Relaxed structures from a DFT study of an O vacancy holding one H in amorphous In-Ga-Mg oxide (In:Ga:Mg = 1:1:1)

They can include metastable forms and reference structures, such as a clean host or a free molecule. Learned potentials proposed many of the starting structures, and made any amorphous part.

A periodic cell (Ga22HIn22Mg22O87, charge -1), relaxed in HSE06:
154
Lattice="12.4219 0 0 0 12.4219 0 0 0 12.4219" pbc="T T T"
In 1.64 1.225 0.127
O 9.463 2.655 0.106
O 8.846 7.375 0.096
Mg 9.724 9.2 0.077
Mg 10.63 0.116 0.464
O 3.509 6.939 0.494
O 11.141 10.626 0.511
Ga 8.235 3.901 0.64
O 0.931 6.009 0.699
O 7.968 9.944 0.768
Mg 7.232 8.088 0.9
H 6.877 3.205 0.988
O 11.121 8.056 1.195
O 5.324 8.603 1.226
O 1.426 11.654 1.227
In 5.286 0.987 1.506
Mg 5.267 4.038 1.467
Mg 1.916 7.735 1.501
O 6.031 11.482 1.515
O 5.984 5.789 1.753
Mg 9.77 6.719 1.825
O 11.85 3.45 1.938
Ga 4.677 7.048 1.946
O 8.848 4.881 2.096
O 1.695 1.754 2.174
Mg 0.45 5.092 2.31
Mg 4.816 10.142 2.414
O 4.425 2.69 2.505
In 11.094 10.206 2.533
Ga 7.493 10.792 2.529
O 10.993 0.013 2.555
O 2.348 4.683 2.681
O 2.853 9.536 2.706
O 8.233 7.544 2.787
Ga 2.285 11.31 2.775
Ga 2.721 2.956 3.06
O 11.215 5.958 3.067
O 3.986 12.056 3.054
In 10.324 3.854 3.243
O 9.19 10.484 3.237
In 0.083 1.209 3.269
Ga 7.158 1.816 3.278
O 1.374 7.099 3.341
In 7.272 5.797 3.39
O 6.356 9.729 3.549
O 4.035 7.026 3.605
O 9.023 2.152 3.668
O 7.51 12.379 3.721
Mg 9.47 0.037 3.782
Ga 12.065 7.343 3.904
O 11.822 9.138 4.073
Ga 2.638 5.713 4.233
O 1.29 12.006 4.183
Mg 2.76 8.434 4.37
O 7.013 4.106 4.499
In 7.818 8.699 4.543
In 4.083 0.894 4.68
O 11.675 2.405 4.695
O 2.643 2.34 4.806
O 6.007 1.701 4.996
O 4.093 4.639 5.094
O 6.718 6.934 5.114
O 9.938 4.463 5.241
O 1.334 4.612 5.454
Ga 5.609 3.524 5.605
In 9.708 2.392 5.739
O 2.737 6.945 5.683
O 9.406 0.276 5.768
O 11.863 7.082 5.75
In 7.268 0.109 5.858
O 9.199 9.139 5.906
O 3.04 9.706 5.928
In 4.892 6.488 6.011
Mg 11.121 9.077 6.116
In 1.682 11.321 6.119
Mg 7.868 4.868 6.261
O 6.684 10.645 6.295
Mg 0.159 3.1 6.369
Ga 2.806 3.653 6.351
Ga 10.727 5.723 6.35
Mg 4.775 10.577 6.407
O 3.731 12.336 6.433
O 12.097 10.833 6.507
O 8.084 2.963 6.9
O 9.077 6.224 6.882
In 1.198 6.262 6.936
O 4.458 2.804 6.988
O 6.002 4.849 6.981
O 11.09 2.026 7.309
Mg 8.189 9.933 7.331
In 10.801 12.195 7.279
O 1.684 2.49 7.553
O 11.915 5.098 7.644
O 4.496 7.619 7.707
O 2.731 4.96 7.8
O 6.848 0.548 7.886
Mg 3.55 1.337 8.028
O 10.714 8.345 8.032
In 3.003 9.211 8.14
O 2.026 11.172 8.208
Ga 9.13 7.371 8.27
O 9.338 11.198 8.3
O 1.628 7.701 8.396
O 7.659 8.402 8.418
O 4.967 10.162 8.382
Ga 7.651 2.153 8.46
Ga 5.068 4.026 8.497
Ga 5.88 11.722 8.905
Mg 3.377 6.402 9.027
O 11.764 0.308 9.145
Ga 10.975 2.048 9.166
In 5.811 8.175 9.213
In 1.718 3.689 9.437
Ga 0.763 11.622 9.438
O 9.15 1.896 9.539
O 3.655 2.904 9.485
O 6.359 2.986 9.455
O 5.066 5.572 9.505
O 4.521 0.339 9.572
Mg 11.402 5.46 9.622
O 9.549 6.159 9.589
Ga 11.257 8.822 9.678
O 11.845 3.466 9.955
O 7.158 10.962 10.02
O 0.21 9.971 10.076
Ga 9.068 11.092 10.088
O 3.493 8.234 10.214
O 1.966 5.666 10.316
Mg 1.518 7.726 10.421
O 11.967 7.279 10.493
O 9.809 9.476 10.585
In 4.955 2.169 10.928
O 1.706 11.989 10.989
Mg 3.65 11.834 11.072
Mg 5.898 5.531 11.219
O 6.041 7.607 11.227
Mg 8.402 1.517 11.344
Ga 9.14 6.057 11.336
O 7.734 4.93 11.62
O 4.712 10.353 11.649
O 9.146 12.172 11.573
O 1.529 3.25 11.74
Ga 4.486 8.498 11.841
O 6.515 1.046 11.879
O 10.831 5.387 11.987
In 6.691 11.194 12.014
O 4.603 4.161 12.089
O 12.003 1.27 12.23
In 11.568 3.305 12.243
In 2.611 5.024 12.184
In 0.649 10.44 12.169
O 3.788 0.981 12.35
O 1.208 8.499 12.289
Ga 12.005 7.006 12.361

A periodic cell (Ga22HIn22Mg22O87, charge +1), relaxed in r2SCAN:
154
Lattice="12.4219 0 0 0 12.4219 0 0 0 12.4219" pbc="T T T"
In 1.708 1.086 0.14
O 9.614 2.689 0.232
Mg 9.882 9.116 0.209
Ga 9.091 4.425 0.365
O 8.824 7.342 0.432
Mg 10.669 0.074 0.548
O 3.533 6.863 0.463
O 0.961 5.944 0.618
O 11.196 10.563 0.704
O 8.174 9.885 0.804
Mg 5.977 3.763 1.012
O 11.328 7.903 1.098
O 5.984 11.209 1.114
O 5.598 8.425 1.159
O 1.461 11.593 1.26
In 5.435 0.705 1.383
Mg 1.855 7.639 1.465
Mg 7.501 8.251 1.685
Ga 4.869 6.857 1.77
O 6.091 5.529 1.877
Mg 9.94 6.746 2.018
O 12.078 3.363 2.053
O 1.918 1.68 2.155
O 9.064 4.912 2.158
Ga 7.604 10.989 2.233
O 4.689 2.611 2.343
Mg 0.614 5.086 2.337
Mg 4.918 9.976 2.306
O 2.525 4.657 2.552
O 11.076 0.138 2.652
O 7.536 0.413 2.661
O 2.957 9.522 2.663
Ga 2.422 11.295 2.747
Ga 7.645 2.421 2.769
In 11.158 10.438 2.801
Ga 2.907 2.95 2.962
O 4.17 12.031 2.977
H 5.306 2.702 3.094
O 11.389 5.912 3.131
O 8.557 7.499 3.158
O 6.623 9.707 3.248
In 0.219 1.357 3.293
O 1.433 7.038 3.293
O 9.165 10.682 3.317
In 10.555 3.905 3.376
O 4.128 7.052 3.424
In 7.383 5.756 3.487
Mg 9.351 0.223 3.679
O 9.243 2.244 3.688
Ga 12.171 7.326 3.984
Ga 2.869 5.74 4.059
O 11.876 9.116 4.143
O 1.494 12.065 4.184
Mg 2.86 8.434 4.311
O 7.15 4.079 4.632
In 7.868 8.881 4.644
In 3.978 0.732 4.714
O 2.717 2.346 4.69
O 11.734 2.417 4.812
O 5.879 1.667 4.861
O 4.17 4.574 4.956
O 6.719 7.048 5.087
O 9.949 4.471 5.358
O 1.31 4.536 5.479
Ga 5.646 3.463 5.593
O 2.798 6.887 5.56
O 9.213 0.31 5.717
In 9.71 2.395 5.793
O 11.866 7.069 5.816
O 3.045 9.72 5.882
In 4.937 6.467 5.954
O 9.221 9.278 6.043
In 7.128 0.472 6.062
O 6.648 10.886 6.105
In 1.611 11.296 6.138
Ga 2.803 3.593 6.239
Mg 11.131 9.063 6.204
Mg 7.887 4.79 6.381
Mg 0.084 3.131 6.519
Ga 10.734 5.726 6.476
Mg 4.766 10.63 6.469
O 11.995 10.886 6.461
O 3.633 12.329 6.538
In 1.244 6.174 6.84
O 4.447 2.735 6.939
O 7.929 2.766 6.914
O 5.976 4.831 6.964
O 9.079 6.116 7.102
Mg 8.053 10.118 7.327
In 10.634 12.151 7.307
O 10.974 1.96 7.418
O 1.663 2.488 7.556
O 4.425 7.635 7.579
O 2.995 4.915 7.676
O 11.91 5.02 7.736
O 6.745 0.583 8.125
Mg 3.491 1.34 8.051
O 10.675 8.321 8.104
In 2.963 9.157 8.056
O 7.508 8.482 8.209
O 1.894 11.022 8.226
Ga 9.005 7.491 8.273
O 1.572 7.609 8.284
Ga 4.813 4.104 8.353
O 4.971 10.171 8.401
O 9.155 11.285 8.453
Ga 7.558 2.21 8.631
Mg 3.325 6.369 8.952
In 5.741 7.969 9.117
Ga 5.83 11.682 9.087
O 11.656 0.198 9.201
Ga 10.862 1.935 9.293
O 5.113 5.713 9.426
O 3.573 2.928 9.466
O 6.241 3.178 9.504
In 1.574 3.622 9.452
Ga 0.647 11.489 9.477
O 4.442 0.331 9.66
O 9.035 2.052 9.723
Mg 11.001 5.371 9.755
O 9.229 6.46 9.834
Ga 11.095 8.744 9.799
O 11.781 3.382 10.006
O 3.459 8.059 10.025
O 0.128 9.815 10.173
O 1.972 5.581 10.256
Mg 1.346 7.596 10.257
O 7.037 11.031 10.325
Ga 8.953 11.153 10.285
O 11.863 7.138 10.541
O 9.684 9.464 10.713
Mg 6.048 4.765 10.757
In 4.798 2.123 10.943
O 6.64 7.87 10.983
O 1.659 11.877 10.982
Mg 3.59 11.71 11.085
Ga 8.145 6.799 11.277
Mg 8.365 1.612 11.615
O 9.257 12.321 11.634
O 1.566 3.156 11.749
O 4.351 10.07 11.681
O 7.645 4.998 11.798
Ga 3.595 8.446 11.809
O 4.638 4.089 12.015
In 6.441 9.837 11.953
In 2.695 4.941 12.137
O 10.758 5.096 12.05
O 1.716 8.593 12.154
In 0.646 10.367 12.232
O 12.093 1.123 12.277
O 6.459 1.942 12.307
In 11.775 3.145 12.301
Ga 11.826 6.625 12.332
O 3.819 0.825 12.354

A periodic cell (Ga22HIn22Mg22O87, charge +1), relaxed in HSE06:
154
Lattice="12.4219 0 0 0 12.4219 0 0 0 12.4219" pbc="T T T"
In 1.702 1.084 0.159
O 9.594 2.706 0.223
Mg 9.884 9.12 0.208
Ga 9.082 4.441 0.355
O 3.555 6.859 0.39
O 8.809 7.356 0.426
Mg 10.683 0.049 0.543
O 0.975 5.931 0.606
O 11.223 10.548 0.718
O 8.173 9.905 0.799
Mg 5.959 3.741 1.008
O 11.301 7.881 1.088
O 5.635 8.428 1.15
O 5.966 11.208 1.131
O 1.512 11.593 1.248
In 5.415 0.702 1.382
Mg 1.897 7.584 1.459
Ga 4.892 6.854 1.689
Mg 7.521 8.274 1.688
O 6.071 5.504 1.866
Mg 9.92 6.743 2.018
O 12.045 3.377 2.054
O 1.877 1.696 2.17
O 9.051 4.913 2.15
Ga 7.606 10.999 2.238
O 4.668 2.617 2.337
Mg 0.596 5.085 2.33
Mg 4.938 9.95 2.316
O 11.08 0.131 2.647
O 7.549 0.422 2.633
O 2.491 4.641 2.585
O 3.004 9.585 2.714
Ga 7.648 2.412 2.76
In 11.142 10.441 2.808
Ga 2.445 11.34 2.764
Ga 2.893 2.937 2.98
O 4.168 12.116 3
H 5.301 2.735 3.065
O 11.378 5.916 3.132
O 8.521 7.473 3.164
In 0.202 1.339 3.313
O 1.422 7.058 3.284
O 4.078 7.087 3.292
O 6.637 9.72 3.259
O 9.168 10.703 3.3
In 10.534 3.918 3.374
In 7.334 5.75 3.48
Mg 9.351 0.23 3.671
O 9.246 2.249 3.692
Ga 2.942 5.767 4.001
Ga 12.168 7.327 3.978
O 11.829 9.106 4.135
O 1.463 12.054 4.189
Mg 2.879 8.444 4.303
O 7.169 4.099 4.649
O 2.746 2.35 4.709
In 7.819 8.826 4.656
In 4.024 0.761 4.76
O 11.746 2.388 4.828
O 5.917 1.666 4.903
O 4.203 4.585 4.934
O 6.612 7.06 5.039
O 9.991 4.444 5.377
O 2.827 6.871 5.518
Ga 5.663 3.468 5.594
O 1.285 4.498 5.564
O 9.218 0.308 5.719
In 9.739 2.378 5.792
O 11.878 7.06 5.81
O 3.039 9.716 5.902
In 4.921 6.421 6.033
O 9.189 9.265 6.017
In 7.152 0.469 6.099
O 6.626 10.908 6.14
In 1.601 11.28 6.13
Mg 11.103 9.065 6.184
Ga 2.816 3.605 6.251
Mg 7.921 4.751 6.394
O 11.984 10.883 6.45
Mg 0.095 3.108 6.538
Ga 10.746 5.724 6.484
Mg 4.749 10.642 6.501
O 3.61 12.334 6.548
In 1.256 6.169 6.819
O 4.451 2.735 6.934
O 7.974 2.756 6.934
O 6.01 4.809 6.978
O 9.076 6.135 7.058
Mg 8.053 10.116 7.316
In 10.639 12.138 7.311
O 10.982 1.935 7.426
O 1.673 2.512 7.607
O 3.11 4.959 7.616
O 4.43 7.656 7.596
O 11.888 5.052 7.777
O 6.744 0.594 8.146
Mg 3.499 1.359 8.06
O 10.661 8.347 8.1
In 2.948 9.15 8.057
O 7.51 8.476 8.189
O 1.867 10.991 8.215
Ga 9.008 7.488 8.254
O 1.576 7.586 8.255
Ga 4.818 4.11 8.359
O 4.964 10.177 8.426
O 9.151 11.285 8.446
Ga 7.566 2.216 8.645
Mg 3.337 6.368 8.95
In 5.754 7.993 9.109
Ga 5.832 11.687 9.101
O 11.659 0.179 9.2
Ga 10.859 1.916 9.298
O 5.13 5.73 9.431
O 3.578 2.944 9.473
O 6.242 3.179 9.509
In 1.552 3.572 9.501
Ga 0.646 11.468 9.485
O 4.442 0.336 9.671
O 9.037 2.038 9.733
Mg 11.011 5.372 9.744
O 9.234 6.474 9.82
Ga 11.095 8.738 9.799
O 11.777 3.356 10.018
O 3.399 8.07 10.009
O 1.971 5.548 10.221
Mg 1.337 7.57 10.226
O 0.129 9.803 10.19
O 7.037 11.037 10.339
Ga 8.952 11.15 10.281
O 11.866 7.133 10.54
O 9.695 9.471 10.714
Mg 6.05 4.764 10.756
In 4.797 2.125 10.941
O 6.65 7.902 10.961
O 1.654 11.87 10.984
Mg 3.585 11.719 11.096
Ga 8.145 6.82 11.262
Mg 8.367 1.6 11.627
O 9.273 12.318 11.629
O 4.353 10.069 11.666
O 1.56 3.151 11.752
O 7.652 5.024 11.774
Ga 3.562 8.466 11.777
O 4.633 4.088 12.006
O 10.763 5.092 12.05
In 6.437 9.847 11.963
In 2.696 4.935 12.098
O 1.711 8.592 12.187
In 0.665 10.365 12.246
O 12.094 1.127 12.297
O 6.445 1.929 12.307
In 11.748 3.136 12.318
Ga 11.829 6.619 12.332
O 3.807 0.841 12.351

A periodic cell (Ga22HIn22Mg22O87, charge +1), relaxed in r2SCAN:
154
Lattice="12.4219 0 0 0 12.4219 0 0 0 12.4219" pbc="T T T"
O 1.258 8.327 0.027
In 1.559 1.082 0.111
Ga 12.207 7.117 0.094
O 8.789 7.262 0.195
Mg 9.75 9.141 0.179
O 0.604 5.498 0.43
O 3.493 6.884 0.368
Mg 10.647 0.192 0.515
Ga 8.86 3.983 0.637
O 11.133 10.61 0.586
O 9.124 2.14 0.663
O 8.023 9.832 0.854
Mg 5.753 3.656 1.121
O 11.109 7.968 1.25
O 5.417 8.429 1.206
Mg 7.355 8.04 1.285
O 6.082 11.446 1.259
O 1.304 11.597 1.297
In 5.098 0.796 1.361
H 8.521 1.916 1.409
Ga 4.782 6.782 1.75
Mg 2.273 7.934 1.745
O 6.028 5.501 1.815
Mg 9.795 6.631 1.911
O 1.816 1.685 2.116
O 11.952 3.367 2.11
O 4.604 2.574 2.321
O 8.891 4.805 2.259
Mg 4.84 10.079 2.271
Mg 0.497 5.125 2.372
O 2.437 4.667 2.483
Ga 7.527 10.939 2.45
O 11.042 0.142 2.609
O 2.865 9.613 2.741
In 11.153 10.404 2.662
Ga 2.284 11.388 2.795
Ga 2.904 2.958 2.853
O 8.318 7.478 2.938
O 4.039 12.06 2.981
O 11.203 5.914 3.147
O 1.244 6.952 3.134
O 3.793 7.13 3.205
In 0.149 1.405 3.298
Ga 7.261 2.217 3.288
O 9.188 10.603 3.282
O 6.407 9.796 3.411
O 7.458 0.168 3.505
In 10.437 3.87 3.45
In 7.248 5.755 3.481
Mg 9.445 0.161 3.788
O 9.127 2.201 3.823
Ga 12.039 7.386 3.863
Ga 2.7 5.751 4.039
O 11.886 9.187 4.103
O 1.348 12.106 4.223
Mg 2.921 8.57 4.417
O 2.692 2.42 4.637
O 7.135 4.069 4.62
In 7.781 8.8 4.564
In 4.053 0.893 4.653
O 5.979 1.759 4.898
O 11.707 2.422 4.863
O 4.162 4.691 4.909
O 6.527 7.063 5.017
O 9.954 4.449 5.416
O 1.357 4.672 5.377
O 2.769 6.988 5.503
Ga 5.6 3.548 5.564
O 11.868 7.129 5.737
In 7.194 0.2 5.779
O 9.33 0.247 5.811
In 9.716 2.36 5.892
O 9.194 9.15 5.952
O 3.02 9.774 5.978
In 4.83 6.459 6.052
Ga 2.796 3.668 6.183
Mg 11.125 9.086 6.154
O 6.654 10.699 6.197
In 1.622 11.375 6.164
Mg 7.921 4.797 6.383
Ga 10.722 5.808 6.38
O 3.673 12.391 6.446
Mg 0.053 3.209 6.52
Mg 4.751 10.644 6.483
O 12.047 10.85 6.602
In 1.246 6.291 6.796
O 4.42 2.8 6.868
O 9.046 6.265 6.912
O 8.076 2.949 7.027
O 5.992 4.874 6.963
Mg 8.133 10.007 7.308
In 10.695 12.18 7.378
O 11.025 1.991 7.518
O 1.667 2.608 7.497
O 3.087 5.049 7.594
O 11.955 5.088 7.615
O 4.406 7.716 7.639
O 6.767 0.619 7.907
Mg 3.524 1.384 7.971
O 10.727 8.254 8.112
In 2.943 9.243 8.164
Ga 4.837 4.157 8.342
Ga 9.075 7.407 8.297
O 1.567 7.654 8.308
O 1.953 11.172 8.282
O 7.647 8.482 8.421
O 4.96 10.237 8.446
O 9.203 11.205 8.415
Ga 7.557 2.21 8.584
Mg 3.325 6.447 8.993
Ga 5.856 11.797 8.96
In 5.801 8.022 9.098
O 11.615 0.195 9.31
Ga 10.853 1.978 9.395
O 3.591 2.986 9.378
In 1.608 3.638 9.427
O 6.227 3.179 9.47
Mg 11.305 5.421 9.524
O 5.145 5.785 9.466
Ga 0.616 11.479 9.488
O 4.427 0.377 9.589
O 9.414 6.119 9.638
O 8.997 1.984 9.784
Ga 11.137 8.731 9.798
O 11.826 3.484 9.987
O 3.308 8.189 10.148
O 0.225 9.741 10.147
O 1.947 5.605 10.223
Ga 9.013 11.134 10.223
Mg 1.37 7.674 10.315
O 7.056 11.335 10.305
O 11.832 7.137 10.651
O 9.712 9.451 10.673
Mg 6.06 4.752 10.786
In 4.715 2.152 10.907
Mg 3.509 11.705 10.979
O 1.556 11.858 11.035
O 6.042 8.281 11.104
Ga 8.964 6 11.371
Mg 8.104 1.34 11.503
O 9.247 12.226 11.632
O 1.673 3.132 11.654
O 7.667 4.69 11.832
Ga 4.261 8.367 11.752
O 4.6 4.109 11.989
O 4.223 10.219 11.974
In 6.418 10.252 11.962
In 2.669 4.976 12.132
O 3.656 0.824 12.237
O 11.942 1.43 12.221
O 10.305 4.816 12.186
O 6.321 1.879 12.279
In 12.023 3.507 12.313
In 0.63 10.305 12.258

A periodic cell (Ga22HIn22Mg22O87, charge +1), relaxed in HSE06:
154
Lattice="12.4219 0 0 0 12.4219 0 0 0 12.4219" pbc="T T T"
O 1.26 8.335 0.042
In 1.558 1.078 0.127
Ga 12.219 7.119 0.087
O 8.774 7.261 0.193
Mg 9.746 9.141 0.176
O 0.615 5.499 0.42
O 3.498 6.886 0.353
Mg 10.657 0.181 0.505
Ga 8.85 3.989 0.635
O 11.148 10.605 0.598
O 9.105 2.15 0.65
O 8.016 9.842 0.85
Mg 5.734 3.644 1.134
O 11.095 7.952 1.219
O 5.426 8.426 1.207
Mg 7.362 8.054 1.292
O 6.074 11.447 1.271
O 1.339 11.588 1.288
In 5.087 0.792 1.353
H 8.502 1.919 1.385
Ga 4.781 6.784 1.733
O 6.004 5.487 1.824
Mg 2.278 7.932 1.76
Mg 9.785 6.634 1.91
O 1.786 1.693 2.128
O 11.934 3.385 2.106
O 4.576 2.558 2.304
O 8.888 4.807 2.256
Mg 4.849 10.072 2.274
Mg 0.49 5.132 2.363
O 2.416 4.656 2.515
Ga 7.521 10.947 2.464
O 11.047 0.14 2.611
In 11.133 10.412 2.664
O 2.883 9.616 2.755
Ga 2.292 11.387 2.804
Ga 2.89 2.949 2.866
O 8.297 7.463 2.943
O 4.034 12.078 2.996
O 11.195 5.923 3.145
O 1.235 6.949 3.134
O 3.777 7.127 3.177
In 0.137 1.396 3.306
Ga 7.266 2.215 3.282
O 9.186 10.629 3.264
In 10.431 3.881 3.445
O 6.412 9.797 3.419
O 7.462 0.174 3.522
In 7.226 5.741 3.473
Mg 9.443 0.172 3.787
O 9.137 2.21 3.828
Ga 12.039 7.384 3.866
Ga 2.707 5.755 4.037
O 11.842 9.177 4.085
O 1.343 12.089 4.228
Mg 2.973 8.571 4.423
O 2.712 2.421 4.65
O 7.142 4.08 4.632
In 7.748 8.76 4.567
In 4.059 0.896 4.668
O 5.978 1.757 4.913
O 11.723 2.42 4.862
O 4.172 4.693 4.911
O 6.485 7.053 4.997
O 9.987 4.441 5.417
O 1.368 4.676 5.408
O 2.781 6.989 5.494
Ga 5.606 3.55 5.565
O 11.87 7.131 5.738
In 7.204 0.209 5.786
O 9.329 0.259 5.815
In 9.734 2.362 5.886
O 9.161 9.146 5.934
O 3.034 9.778 5.983
In 4.824 6.435 6.081
Mg 11.095 9.092 6.135
Ga 2.812 3.68 6.193
O 6.639 10.73 6.215
In 1.613 11.351 6.159
Mg 7.932 4.783 6.387
Ga 10.733 5.806 6.383
Mg 0.068 3.217 6.514
Mg 4.742 10.674 6.505
O 3.65 12.402 6.45
O 12.029 10.855 6.573
In 1.254 6.3 6.789
O 4.427 2.805 6.873
O 9.055 6.251 6.914
O 8.106 2.945 7.031
O 6.009 4.865 6.968
Mg 8.122 10.005 7.304
In 10.691 12.172 7.374
O 11.033 1.979 7.505
O 1.674 2.644 7.517
O 3.153 5.074 7.571
O 11.962 5.105 7.62
O 4.429 7.722 7.648
O 6.768 0.624 7.918
Mg 3.541 1.397 7.973
O 10.713 8.272 8.111
In 2.96 9.237 8.163
Ga 4.846 4.161 8.345
Ga 9.079 7.4 8.291
O 1.588 7.647 8.294
O 1.927 11.131 8.268
O 7.646 8.466 8.407
O 9.203 11.2 8.41
O 4.954 10.251 8.453
Ga 7.561 2.215 8.582
Mg 3.338 6.448 8.993
Ga 5.857 11.802 8.971
In 5.817 8.007 9.102
O 11.627 0.195 9.289
Ga 10.853 1.976 9.376
O 3.593 2.992 9.385
In 1.603 3.617 9.449
O 6.227 3.179 9.468
Mg 11.31 5.414 9.525
O 5.162 5.79 9.476
Ga 0.617 11.469 9.492
O 4.426 0.38 9.597
O 9.431 6.133 9.646
O 9.002 1.982 9.774
Ga 11.136 8.728 9.799
O 11.828 3.473 9.983
O 3.295 8.192 10.144
O 1.957 5.588 10.205
O 0.212 9.744 10.16
Ga 9.008 11.128 10.218
Mg 1.372 7.665 10.294
O 7.054 11.321 10.314
O 11.848 7.137 10.642
O 9.717 9.454 10.674
Mg 6.057 4.739 10.793
In 4.712 2.151 10.905
Mg 3.505 11.712 10.989
O 1.554 11.854 11.035
O 6.025 8.301 11.095
Ga 8.97 6 11.373
Mg 8.11 1.338 11.496
O 9.261 12.231 11.616
O 1.663 3.137 11.659
Ga 4.252 8.376 11.739
O 7.67 4.699 11.823
O 4.592 4.103 11.991
O 4.228 10.224 11.971
In 6.41 10.254 11.971
In 2.67 4.98 12.11
O 3.645 0.834 12.237
O 11.953 1.432 12.246
O 10.302 4.803 12.18
O 6.31 1.855 12.259
In 12.02 3.504 12.325
In 0.637 10.304 12.263

A periodic cell (Ga22HIn22Mg22O87, charge +1), relaxed in r2SCAN:
154
Lattice="12.4219 0 0 0 12.4219 0 0 0 12.4219" pbc="T T T"
Ga 12.189 7.109 0.105
O 1.216 8.375 0.065
Mg 9.751 9.084 0.12
In 1.696 1.113 0.186
O 0.608 5.507 0.448
O 3.402 6.862 0.361
Mg 10.563 0.332 0.489
O 9.539 2.218 0.485
Ga 8.904 3.878 0.526
O 11.075 10.653 0.587
O 7.949 9.575 0.735
O 6.176 5.849 0.792
Mg 7.179 7.687 0.79
Mg 5.704 3.816 1.042
O 5.302 8.447 1.211
O 6.043 11.286 1.194
O 11.06 7.937 1.257
O 1.333 11.637 1.344
In 5.417 0.801 1.467
Mg 9.703 6.537 1.74
Ga 4.776 6.708 1.687
Mg 2.259 7.934 1.769
O 11.983 3.325 2.133
O 1.988 1.728 2.192
O 8.656 4.646 2.191
Ga 7.497 10.652 2.214
Mg 4.823 10.044 2.316
Mg 0.524 5.074 2.363
O 4.955 2.654 2.481
O 2.499 4.614 2.53
O 11.044 0.233 2.64
O 7.259 0.758 2.695
O 8.142 7.377 2.726
In 11.091 10.531 2.659
O 2.856 9.641 2.786
Ga 2.346 11.437 2.818
Ga 3.142 2.958 2.932
H 5.325 5.247 2.865
O 11.107 5.866 3.043
O 4.124 12.074 3.007
O 1.186 6.905 3.116
O 3.75 7.137 3.137
O 9.061 10.843 3.094
In 0.213 1.452 3.271
In 7.016 5.715 3.301
In 10.369 3.868 3.35
Mg 9.244 0.322 3.534
O 6.399 9.867 3.506
Ga 7.21 2.282 3.672
Ga 11.937 7.382 3.714
O 9.071 2.262 3.87
Ga 2.721 5.752 4.034
O 11.71 9.171 4.012
O 1.436 12.174 4.26
Mg 2.981 8.582 4.433
In 7.738 8.61 4.45
O 7.026 3.96 4.526
In 4.104 0.784 4.746
O 2.883 2.416 4.697
O 11.749 2.478 4.841
O 4.187 4.678 4.975
O 6.547 6.928 5.024
O 6.065 1.626 5.097
O 9.885 4.442 5.349
O 1.415 4.648 5.404
O 2.79 6.991 5.483
O 11.838 7.113 5.626
O 9.316 0.277 5.706
Ga 5.577 3.52 5.679
O 9.117 9.162 5.807
In 9.832 2.361 5.872
Mg 11.062 9.071 6.049
O 3.039 9.787 5.991
In 4.829 6.402 6.135
In 1.617 11.368 6.177
In 7.327 0.402 6.33
Ga 2.862 3.681 6.253
Mg 7.96 4.772 6.294
Ga 10.715 5.791 6.298
O 6.634 10.922 6.43
Mg 0.139 3.236 6.492
O 12.018 10.83 6.48
Mg 4.75 10.66 6.557
O 3.681 12.386 6.558
In 1.23 6.326 6.735
O 9.046 6.282 6.824
O 4.47 2.782 6.97
O 8.066 2.821 6.98
O 6.084 4.837 7.001
Mg 8.129 9.953 7.269
In 10.722 12.155 7.325
O 11.094 1.957 7.486
O 1.71 2.626 7.529
O 11.966 5.085 7.523
O 3.229 5.087 7.576
O 4.421 7.737 7.641
Mg 3.561 1.393 8.061
O 10.7 8.321 8.05
In 2.928 9.242 8.193
O 6.786 0.736 8.277
Ga 9.11 7.352 8.267
O 1.541 7.65 8.285
O 1.902 11.154 8.273
O 9.164 11.259 8.332
O 7.657 8.409 8.387
Ga 4.914 4.188 8.473
O 4.902 10.207 8.51
Ga 7.615 2.387 8.717
Mg 3.293 6.434 9.008
Ga 5.824 11.753 9.037
In 5.805 8.02 9.117
O 11.621 0.177 9.287
Ga 10.899 1.971 9.363
O 3.614 2.981 9.44
In 1.617 3.549 9.503
Mg 11.501 5.443 9.469
O 5.141 5.827 9.539
O 9.586 6.028 9.503
Ga 0.645 11.505 9.546
O 6.239 3.256 9.55
O 4.445 0.385 9.68
Ga 11.153 8.761 9.749
O 9.087 2.076 9.795
O 11.849 3.467 9.977
O 3.277 8.143 10.146
O 1.851 5.575 10.168
O 0.241 9.76 10.163
O 7.057 11.047 10.206
Ga 8.985 11.146 10.17
Mg 1.343 7.727 10.323
O 11.838 7.176 10.639
O 9.744 9.498 10.621
In 4.827 2.219 10.966
Mg 3.552 11.769 11.089
O 1.611 11.873 11.074
Mg 5.998 5.234 11.183
Ga 9.116 5.86 11.227
O 6.016 8.09 11.165
Mg 8.258 1.514 11.607
O 7.839 4.533 11.567
O 9.153 12.234 11.59
O 1.629 3.116 11.691
Ga 4.191 8.318 11.776
O 4.213 10.168 11.848
In 6.356 10.141 11.896
O 4.484 4.112 11.997
In 2.565 4.984 12.118
O 12.089 1.308 12.237
In 11.903 3.368 12.34
O 10.405 4.92 12.321
In 0.593 10.364 12.302
O 3.829 0.866 12.365
O 6.446 2.065 12.412
O 8.863 7.193 12.384
